Calculated properties

* In2Al3NP4 (R3m, no. 160), at 2 GPa: DFT (PBEsol) lattice constant a 3.805 Å, lattice constant c 47.21 Å, density 3.775 g/cm³, mean distance to the nearest neighbour 2.265 Å, shortest distance from Al to its first shell of neighbours 1.876 Å, longest distance from Al to its first shell of neighbours 2.344 Å
* HfSi4CGe4 (R3m, no. 160): DFT (PBE) lattice constant a 3.742 Å, lattice constant c 48.96 Å, density 4.978 g/cm³, mean distance to the nearest neighbour 2.274 Å
* Ga3Al2As3Sb2 (I-4m2, no. 119), at 6 GPa: DFT (PBE) lattice constant a 4.082 Å, lattice constant c 28.76 Å, density 5.070 g/cm³, mean distance to the nearest neighbour 2.471 Å, shortest distance from Sb to its first shell of neighbours 2.572 Å, longest distance from Sb to its first shell of neighbours 2.581 Å
* Sc3Ti2N3O4 (Immm, no. 71): DFT (PBEsol) lattice constant a 3.585 Å, lattice constant b 3.922 Å, lattice constant c 18.93 Å, density 4.200 g/cm³, mean distance to the nearest neighbour 1.961 Å
* Li3Pt (Fm-3m, no. 225): DFT (PBEsol) (remark: doubtful) lattice constant a 6.049 Å, mean distance to the nearest neighbour 2.619 Å
* MnAs2PO9 (C2/c, no. 15): PBE+U lattice constant a 14.01 Å, lattice constant b 6.638 Å, lattice constant c 10.09 Å, β of the conventional cell 129.4 °
* Mn2PI (R-3m, no. 166): DFT (PBE) lattice constant a 3.835 Å, lattice constant c 19.06 Å, density 5.496 g/cm³, mean distance to the nearest neighbour 2.596 Å
* BiAlO3 (R-3), at 4.5 GPa: DFT (PBEsol) lattice constant a 5.007 Å, lattice constant c 17.47 Å, density 7.458 g/cm³, mean distance to the nearest neighbour 1.932 Å, mean distance from the Bi site to its 6 nearest neighbours 2.640 Å [observed: BiAlO3 (perovskite, R3c) at ambient pressure: density = 8.201 g/cm³ (from unit-cell volume)]
* W3MoS8 (P-6m2, no. 187), at 1.5 GPa: PBE+D3(BJ) lattice constant a 3.140 Å, lattice constant c 23.81 Å, density 7.386 g/cm³, mean distance to the nearest neighbour 2.400 Å, shortest distance from S to its first shell of neighbours 2.394 Å, longest distance from S to its first shell of neighbours 2.402 Å
* Sn2Si3C5 (R3m, no. 160): rev-vdW-DF2 lattice constant a 3.093 Å, lattice constant c 48.24 Å, density 4.757 g/cm³, mean distance to the nearest neighbour 1.873 Å
* Na3V2SbO6 (C2/m): PBE+U lattice constant a 5.512 Å, lattice constant b 9.542 Å, lattice constant c 5.739 Å, β of the conventional cell 108.7 °
* 3R-tungsten disulfide: PBE+D3(BJ) lattice constant a 3.157 Å, lattice constant c 18.12 Å, density 7.894 g/cm³, mean distance to the nearest neighbour 2.407 Å [observed: a = 3.16, c = 18.45 Å (3R), density = 7.73 g/cm³ (3R)]